Simulation summary

rutile TiO2 (P42/mnm), W on Ti's site, charge +1, spin 1/2, about D2h symmetry, nucleus: O with 1 W at 1.92 Å and 2 Ti at 2.05 Å, 1.92 Å from the atom with the most spin, mean of 2 alike by r²SCAN on HSE06 geometries => e²qQ/h for ¹⁷O 1.15 MHz, integrated spin magnetization in the atom's Voronoi volume -0.006 electrons
amorphous Si3N4, surface groups: 4.3 NH2/nm² + 4.3 NH/nm², reaction Mo(CO)6 → MoC6O6(NH2)* (in which the surface's Si-N bond parts, with what it took from the surface in brackets) at a full inhibitor layer of acetylacetone (enol) (bound by Hacac + NH2* → C5H7O2* + NH3; 3.4 per nm²), at a gas pressure of 10 Pa, in a 1.16 nm² simulation cell by transition-state theory on ωB97M-V//r²SCAN+rVV10 (remark: not checked against measurements; from a constrained structure, not a true saddle; its edge-sharing tetrahedra may be unusually reactive; one patch of a glass that a learned potential made; the slab has a lower form; with estimated vibrations) => log10 of the rate constant from the adsorbed state in s⁻¹ at 250 °C -31.0
aqueous cleavage of the Ge-Si bond of Ge(OSiH3)2(SiH3)-SiH3 (a cluster model of SiGe under its native oxide) by F⁻, 3 additional explicit H₂O, etchant at 1 mol L⁻¹, alternative pathway (associative) rather than the lowest found by ωB97M-V/C-PCM//B3LYP-D4 (remark: this method missed its lab check; rough, as a constrained structure stands in for a saddle; ωB97M-V's barriers for Ge and SiGe are far above those from measured etch rates) => largest free energy barrier at 25 °C measured from the reactants or any preceding minimum 129.5 kJ mol⁻¹
gaseous CoHCl2, name: dichlorohydridocobalt by r²SCAN-D4//ωB97X-D3(BJ) (remark: not checked against measurements; not a one-electron transition, so may not be a spectrum's first strong band) => vertical photodetachment energy of the anion 3.83 eV
2H-WS2 (P63/mmc) with Ta on 4.17% of the W sites (7.7×10²⁰ cm⁻³), bulk layered crystal, periodic array of neutral dopants, at the undoped r2SCAN+rVV10 lattice, no spin-orbit coupling by TASK on r²SCAN+rVV10 geometries (remark: not checked against measurements) => energy of the conduction valley at 0.25 of the way from K to H relative to the band edge (undoped host) 0.022 eV, change on doping in the energy of the conduction valley at 0.25 of the way from K to H relative to the band edge 0.036 eV
6-atom Ni cluster on TiN(111) terminated by a complete NH layer at the positions of the next N layer, unreacted with the surface by r²SCAN+rVV10 (remark: this method missed its lab check; a lower flat form between the capping groups may have been missed; a larger cell may hold a lower, longer shape; rests on an intact structure that is metastable against reacting with the surface; an idealized termination) => energy of the heaped or upright form less the flat-lying form -3.47 eV
zinc-blende GaAs (F-43m), interstitial Cl, in the lowest form on its migration path by DFT (PBEsol) (remark: a rival form or path lies close; the same calculation in r2SCAN missed its lab check) => charge-state +1 relaxation volume, Fermi level pinned to the valence band edge 25.7 Å³, relaxation volume in charge state +1 with the Fermi level at the conduction band minimum 42.8 Å³
Ti-substituted Hf0.5Zr0.5O2 with the tetragonal P42/nmc structure and an Ti cation fraction of 6.25%, polar-phase (001) in-plane lattice, ε_∥ = -3%, this phase in its lowest-energy epitaxial orientation, single quasirandom Hf15Zr15Ti2O64 supercell by r²SCAN+rVV10 (remark: this method missed its lab check) => energy referenced to the polar Pca21 film 8.8 meV per formula unit
a-InGaZnO4 (cooling rate 3 K/ps), O atom (neighbours Ga at 1.85 Å (which has 4 O), Ga at 1.88 Å (5 O), Zn at 1.94 Å (4 O)), defect-free quenched configuration #1, spectral broadening 1 eV, measured ZnO peak used as the energy calibration standard by r²SCAN with a full core hole (remark: not checked against measurements; a learned potential made the glass) => peak absorption cross section at the oxygen K edge (1st peak out of 2) 1.31 Mb, O K-edge absorption cross section at the 2nd of 2 peaks 0.39 Mb
reaction 3 CoSi(s) + Si3H8(g) → 3 CoSi2(s) + 4 H2(g) by r²SCAN+rVV10//rev-vdW-DF2 (remark: not checked against measurements) => electronic reaction energy ΔE_r -1.46 eV, reaction free energy at 200 °C with each gas at 1 bar -2.92 eV, reaction free energy at 300 °C with each gas at 1 bar -3.19 eV, reaction free energy at 400 °C with each gas at 1 bar -3.47 eV
bare Mo(110) surface, reaction Mo(PhEt)2 → C16H19Mo* + H* (by C-H scission; Mo(PhEt)2 = bis(ethylbenzene)molybdenum) at a full inhibitor layer of aniline (bound by aniline → C6H6N* + ½ H2; 2.6 per nm²), lateral cell area: 1.54 nm² by r²SCAN+rVV10 (remark: not checked against measurements; a spectator ligand has slipped on or left its metal; a structure isn't fully relaxed; other bonds change too; the inhibitors move aside, over an unknown barrier) => energy change of reaction from isolated reactants to adsorbed products -0.01 eV
diamond cubic silicon, N–Zn complex (NSi–ZnSi), charge 0, spin 1/2, about Cs symmetry, nucleus: Si with 4 Si at 2.35 to 2.36 Å, 3.84 Å from the atom with the most spin, mean of 2 alike by DD-PBE0 on HSE06 geometries => integrated spin magnetization in the atom's Voronoi volume 0.016 electrons
pristine Rh(111), F atom (bonded to W; one of 3 alike) of intact adsorbed WF6, surface coverage 1.01 nm⁻² by PBEsol ΔSCF on r²SCAN+rVV10 geometries (remark: its lab check passed, but had no case like this) => F 1s binding energy (referenced to the Fermi level, calibrated to one measured line) 683.69 eV
TiSi2 (Cmcm), interstitial Ti by r2SCAN meta-GGA (remark: not checked against measurements; its lowest form is Ti on Si's site plus Si interstitial; a lower path may exist; uses lower magnetic states in which it wasn't relaxed) => migration volume ΔV_m (∥ a) 3.7 Å³, Vineyard attempt frequency along a 19 THz, modulus of the transition state's imaginary vibrational frequency for the jump along the a axis 4.4 THz
decomposition of surface-bound AlCl2 to surface-bound AlCl and chlorine adatom on Co(0001) by optB88-vdW//rev-vdW-DF2 (remark: this method puts whole depositions too far uphill) => reaction energy E_rxn, non-interacting separate adsorbates -0.24 eV
gaseous PtBr4⁺, quartet, cation of: platinum tetrabromide by ωB97X-D3(BJ) (remark: a ground state's spin is unsure) => ZPE 0.093 eV, lowest harmonic vibrational frequency 43 cm⁻¹, highest normal-mode frequency (harmonic) 299 cm⁻¹